Relaxed structures from a DFT study of these cases:
- tricarbonyl(trimethylenemethane)ruthenium adsorbed on a full inhibitor layer of bis(dimethylamino)dimethylsilane (bound by SiMe2(NMe2)2 + H* → SiC4H12N* + C2H7N; 2.0 per nm²) on amorphous MoO3 with 4.1 OH per nm² (a model of molybdenum's native oxide)
- the reaction O-H* + Ru(tmm)(CO)3 → O-Ru(CO)3(tmm·H)* (Ru(tmm)(CO)3 = tricarbonyl(trimethylenemethane)ruthenium) at a full inhibitor layer of bis(dimethylamino)dimethylsilane (bound by SiMe2(NMe2)2 + H* → SiC4H12N* + C2H7N; 2.0 per nm²) on amorphous MoO3 with 4.1 OH per nm² (a model of molybdenum's native oxide)
- the reaction [C4H12NSi]* + Ru(tmm)(CO)3 → [C4H12NSi]Ru(tmm)(CO)2* + CO (Ru(tmm)(CO)3 = tricarbonyl(trimethylenemethane)ruthenium) at a full inhibitor layer of bis(dimethylamino)dimethylsilane (bound by SiMe2(NMe2)2 + H* → SiC4H12N* + C2H7N; 2.0 per nm²) on amorphous MoO3 with 4.1 OH per nm² (a model of molybdenum's native oxide)
- the reaction Ru(tmm)(CO)3 → Ru(tmm)(CO)2* + CO (Ru(tmm)(CO)3 = tricarbonyl(trimethylenemethane)ruthenium) at a full inhibitor layer of bis(dimethylamino)dimethylsilane (bound by SiMe2(NMe2)2 + H* → SiC4H12N* + C2H7N; 2.0 per nm²) on amorphous MoO3 with 4.1 OH per nm² (a model of molybdenum's native oxide)
- tricarbonyl(trimethylenemethane)ruthenium adsorbed on a full inhibitor layer of bis(dimethylamino)dimethylsilane (bound by SiMe2(NMe2)2 + H* → SiC4H12N* + C2H7N; 2.0 per nm²), less one molecule per cell, on amorphous MoO3 with 4.1 OH per nm² (a model of molybdenum's native oxide)
- the reaction O-H* + Ru(tmm)(CO)3 → O-Ru(CO)3(tmm·H)* (Ru(tmm)(CO)3 = tricarbonyl(trimethylenemethane)ruthenium) at a full inhibitor layer of bis(dimethylamino)dimethylsilane (bound by SiMe2(NMe2)2 + H* → SiC4H12N* + C2H7N; 2.0 per nm²), less one molecule per cell, on amorphous MoO3 with 4.1 OH per nm² (a model of molybdenum's native oxide)
- the reaction [C4H12NSi]* + Ru(tmm)(CO)3 → [C4H12NSi]Ru(tmm)(CO)2* + CO (Ru(tmm)(CO)3 = tricarbonyl(trimethylenemethane)ruthenium) at a full inhibitor layer of bis(dimethylamino)dimethylsilane (bound by SiMe2(NMe2)2 + H* → SiC4H12N* + C2H7N; 2.0 per nm²), less one molecule per cell, on amorphous MoO3 with 4.1 OH per nm² (a model of molybdenum's native oxide)
- the reaction Ru(tmm)(CO)3 → Ru(tmm)(CO)2* + CO (Ru(tmm)(CO)3 = tricarbonyl(trimethylenemethane)ruthenium) at a full inhibitor layer of bis(dimethylamino)dimethylsilane (bound by SiMe2(NMe2)2 + H* → SiC4H12N* + C2H7N; 2.0 per nm²), less one molecule per cell, on amorphous MoO3 with 4.1 OH per nm² (a model of molybdenum's native oxide)

They can include metastable forms and reference structures, such as a clean host or a free molecule. Learned potentials proposed many of the starting structures, and made any amorphous part.

A slab (C15H34Mo24N2O78RuSi2), relaxed in r2SCAN+rVV10 with the first 43 atoms held:
156
Lattice="13 0 0 -6.5 11.2583 0 0 0 30" pbc="T T F"
O -2.151 4.494 6
O -0.95 9.185 7.229
O 8.567 1.091 7.396
Mo -2.117 4.834 7.626
O -1.539 6.527 7.747
O 6.435 5.624 7.984
O 9.152 5.327 8.115
O -0.499 4.087 8.322
O 10.257 3.019 8.43
O 5.813 8.746 8.506
O 2.169 2.164 8.592
O 3.189 4.625 8.637
Mo -1.074 8.255 8.609
O 0.763 7.199 8.722
Mo 8.963 1.84 8.828
O 2.924 8.847 8.979
O 7.749 3.328 9.081
Mo 7.602 5.463 9.164
O -2.623 8.65 9.317
O 4.824 2.537 9.488
Mo 2.947 3.269 9.6
O 0.022 9.267 9.84
O 9.829 0.616 9.915
O -0.38 1.605 9.937
O 7.693 7.056 9.885
Mo 1.635 8.255 9.87
Mo -0.291 3.282 9.985
O -5.095 9.765 10.029
O 7.378 1.193 10.089
Mo 6.277 8.704 10.109
O -2.503 11.09 10.23
Mo 6.331 2.698 10.397
O 1.331 3.843 10.587
O 6.424 4.612 10.554
O -1.199 6.78 10.633
O 5.244 7.024 10.683
O 5.21 9.742 10.908
Mo -3.538 9.984 10.949
O 9.081 5.018 10.977
O -1.529 3.874 11.064
O 2.178 7.141 11.236
O 3.85 4.557 11.278
O 2.118 9.838 11.312
O 3.029 2.056 11.467
Mo 9.022 0.255 11.62
O 9.056 2.454 11.72
Mo 4.908 5.76 11.879
O -2.691 8.605 11.99
O 5.974 2.436 12.056
Mo 9.646 4.047 12.304
Mo -1.507 7.231 12.258
O 7.204 8.277 12.343
O -4.088 10.9 12.35
O 10.325 0.209 12.657
O 7.525 0.489 12.846
O 0.163 7.709 12.786
O -2.16 5.761 12.944
O 6.12 5.072 13.036
Mo 2.725 1.694 13.145
O 0.848 2.07 13.067
O 3.943 6.69 13.079
Mo 1.984 7.087 13.196
O 11.057 3.134 13.522
O 4.568 0.731 13.616
O 8.558 4.41 13.619
O 1.549 5.599 13.848
O 3.328 3.064 13.91
Mo 6.284 1.153 13.987
Mo 7.133 8.372 14.078
Mo -0.54 2.342 14.294
O 2.224 8.249 14.438
O -1.841 8.016 14.476
O 6.618 2.834 14.641
O 5.787 9.393 14.565
O 6.965 6.723 14.746
O -4.366 8.998 14.79
O 2.147 0.715 14.91
Mo 6.681 4.735 14.869
H 2.905 9.613 14.941
O 11.954 0.838 15.012
H -2.232 10.739 15.012
O 3.364 10.434 15.271
O 6.576 0.221 15.353
O 0.014 3.33 15.55
O 5.177 4.869 15.571
H 0.418 6.451 15.947
O -2.486 10.367 15.878
Mo -2.618 8.288 15.988
O 7.794 4.805 16.321
O -3.527 6.847 16.312
Mo 4.905 10.361 16.26
Mo -4.375 11.045 16.442
H 1.592 5.286 16.548
H 1.994 7.016 16.564
C 1.199 6.29 16.7
H 1.253 9.322 16.668
O -6.115 10.636 16.66
H 10.642 3.193 16.888
O 4.753 8.864 16.992
O -1.304 8.121 17.244
H 3.839 5.914 17.317
H 9.073 2.597 17.441
H -1.16 5.466 17.367
O -3.917 9.273 17.384
O 10.963 0.254 17.584
O 2.478 0.906 17.636
H -4.713 8.744 17.612
C 10.071 2.893 17.77
O 7.182 7.352 17.813
C 1.168 9.349 17.756
H 2.559 3.825 17.859
Mo 8.064 5.893 17.913
H 0.76 10.328 18.021
H 0.047 4.384 18.072
N 0.626 6.4 18.059
H 0.23 2.175 18.151
C -0.422 5.36 18.172
H 2.164 9.26 18.19
Si 0.007 8.039 18.332
H 9.983 3.757 18.435
C 4.046 6.015 18.374
H -2.754 6.853 18.548
H 4.787 6.757 18.641
Si 10.937 1.535 18.699
C 2.797 4.002 18.903
O -3.369 6.202 18.913
O 7.251 4.919 19.014
C -0.282 1.866 19.065
H -0.921 5.414 19.137
H 8.19 1.349 19.178
C 3.866 4.887 19.227
H 0.227 0.974 19.431
H 2.579 3.18 19.574
Ru 2.201 6.045 19.675
H -0.163 2.66 19.806
O 6.033 9.652 19.774
H -1.567 9.054 19.879
C -0.793 8.288 19.982
C 8.621 1.037 20.13
N 10.071 1.119 20.097
H 8.291 0.012 20.337
C 5.959 8.642 20.27
H -1.263 7.385 20.375
C 2.479 7.755 20.371
C 3.973 5.194 20.627
H -0.074 8.633 20.725
H 8.215 1.69 20.911
H 4.707 5.928 20.937
O 2.761 8.766 20.863
C 0.983 5.476 20.989
H 11.765 0.797 21.301
H 3.751 4.415 21.346
C 10.682 0.709 21.351
H 3.929 10.931 21.595
O 0.315 5.081 21.843
H 10.328 1.347 22.169

A slab (C14H34Mo24N2O77RuSi2), relaxed in r2SCAN+rVV10 with the first 43 atoms held:
154
Lattice="13 0 0 -6.5 11.2583 0 0 0 30" pbc="T T F"
O -2.151 4.494 6
O -0.95 9.185 7.229
O 8.567 1.091 7.396
Mo -2.117 4.834 7.626
O -1.539 6.527 7.747
O 6.435 5.624 7.984
O 9.152 5.327 8.115
O -0.499 4.087 8.322
O 10.257 3.019 8.43
O 5.813 8.746 8.506
O 2.169 2.164 8.592
O 3.189 4.625 8.637
Mo -1.074 8.255 8.609
O 0.763 7.199 8.722
Mo 8.963 1.84 8.828
O 2.924 8.847 8.979
O 7.749 3.328 9.081
Mo 7.602 5.463 9.164
O -2.623 8.65 9.317
O 4.824 2.537 9.488
Mo 2.947 3.269 9.6
O 0.022 9.267 9.84
O 9.829 0.616 9.915
O -0.38 1.605 9.937
O 7.693 7.056 9.885
Mo 1.635 8.255 9.87
Mo -0.291 3.282 9.985
O -5.095 9.765 10.029
O 7.378 1.193 10.089
Mo 6.277 8.704 10.109
O -2.503 11.09 10.23
Mo 6.331 2.698 10.397
O 1.331 3.843 10.587
O 6.424 4.612 10.554
O -1.199 6.78 10.633
O 5.244 7.024 10.683
O 5.21 9.742 10.908
Mo -3.538 9.984 10.949
O 9.081 5.018 10.977
O -1.529 3.874 11.064
O 2.178 7.141 11.236
O 3.85 4.557 11.278
O 2.118 9.838 11.312
O 3.027 2.055 11.468
Mo 9.023 0.257 11.622
O 9.055 2.451 11.719
Mo 4.906 5.761 11.879
O -2.692 8.603 11.989
O 5.975 2.439 12.057
Mo 9.643 4.046 12.305
Mo -1.508 7.23 12.258
O 7.213 8.267 12.339
O -4.089 10.898 12.351
O 10.327 0.208 12.658
O 0.163 7.712 12.784
O 7.528 0.495 12.851
O -2.157 5.756 12.942
O 6.116 5.073 13.042
Mo 2.722 1.687 13.144
O 0.845 2.055 13.071
O 3.943 6.692 13.077
Mo 1.981 7.092 13.196
O 11.056 3.126 13.522
O 4.573 0.725 13.61
O 8.559 4.408 13.619
O 1.549 5.603 13.849
O 3.325 3.054 13.915
Mo 6.282 1.161 13.986
Mo 7.136 8.374 14.072
Mo -0.541 2.345 14.3
O 2.225 8.253 14.437
O -1.839 8.001 14.469
O 5.804 9.423 14.54
O 6.591 2.849 14.646
O 6.938 6.734 14.755
O -4.359 8.985 14.788
O 2.157 0.7 14.909
Mo 6.645 4.744 14.879
H 2.91 9.618 14.945
H -2.218 10.719 15.004
O 11.955 0.854 15.051
O 3.373 10.434 15.278
O 6.579 0.236 15.356
O 0.024 3.355 15.532
O 5.145 4.89 15.584
O -2.47 10.349 15.871
H 0.524 6.472 15.963
Mo -2.608 8.27 15.986
O 7.767 4.81 16.325
O -3.527 6.834 16.306
Mo 4.921 10.342 16.256
Mo -4.358 11.029 16.44
H 1.701 5.321 16.586
H 2.071 7.057 16.635
C 1.285 6.315 16.737
H 1.258 9.349 16.721
O -6.097 10.619 16.662
H 10.742 3.194 16.884
O 4.78 8.825 16.946
O -1.285 8.086 17.23
H 9.156 2.518 17.275
H -1.075 5.43 17.322
H 3.939 6.019 17.446
O -3.893 9.259 17.382
O 10.982 0.195 17.616
O 2.496 0.893 17.631
H -4.684 8.73 17.629
C 10.104 2.851 17.702
C 1.154 9.358 17.808
H 2.697 3.883 17.903
Mo 8.076 5.88 17.922
O 7.218 7.353 17.864
H 0.132 4.37 18.057
C -0.361 5.334 18.149
N 0.666 6.398 18.079
H 0.728 10.327 18.08
H 0.254 2.124 18.162
Si 0.004 8.022 18.347
H 2.144 9.277 18.258
H 9.917 3.697 18.369
C 4.095 6.109 18.513
H -2.705 6.779 18.511
Si 10.943 1.516 18.685
H 4.8 6.87 18.823
O -3.327 6.14 18.888
C 2.887 4.049 18.959
O 7.273 4.903 19.028
C -0.274 1.827 19.071
H -0.892 5.369 19.099
H 8.185 1.483 19.161
C 3.914 4.962 19.34
H 0.219 0.928 19.446
H 2.669 3.209 19.608
Ru 2.197 6.059 19.74
H -0.152 2.62 19.812
H -1.643 8.979 19.855
C -0.841 8.244 19.978
C 8.6 1.141 20.11
N 10.052 1.156 20.081
H 8.22 0.132 20.309
H -1.285 7.324 20.364
C 2.39 7.766 20.475
C 3.952 5.248 20.748
H -0.153 8.619 20.735
H 8.223 1.806 20.896
C 0.948 5.435 20.999
O 2.616 8.774 20.997
H 4.651 5.996 21.102
C 10.64 0.693 21.328
H 11.727 0.737 21.283
H 3.729 4.45 21.446
H 3.843 10.923 21.552
O 0.263 5.007 21.824
H 10.313 1.331 22.157
